- metallic rhodium (#225), (111) cleavage through a layer of interstitial H, H areal density 15.99 nm⁻², i.e. 1 per 2D primitive cell, uncharged cell, interlayer spacing 2.19 Å at the cut: r2SCAN+rVV10 on r2SCAN geometries (remark: not checked against measurements) relaxed cleavage energy (sum over both faces) 3.29 J/m²
- iridium monosilicide (#62), cleavage fracture on (001) planes, MnP prototype, lattice parameters b < a < c, cut across a 0.79 Å interplanar gap, each side ending in Si: r²SCAN (remark: not checked against measurements; r2SCAN probably overstates the clean faces' magnetism) ideal work of separation to form two surfaces relaxed with (1×1) periodicity 4.79 J/m², sum of the unrelaxed surface energies of the two cleavage faces (γ1 + γ2) 5.22 J/m², critical cleavage stress σc for rigid separation 36.2 GPa, separation δ at maximum traction 0.52 angstrom, rigid decohesion energy per bond crossing the cleavage plane 0.98 eV